Computed values

| crystal | symmetry | theory | calculated E_gap [eV] | experiment |
|---|---|---|---|---|
| CaBe2Ge2-type CeIr₂Si₂ | - | DFT (r2SCAN) | 0.00 | CeIr2Si2 (phase not stated): band gap 0 eV (a metal, no gap) |
| LiRaSeF | P4/nmm | r²SCAN+rVV10 | 3.76 | - |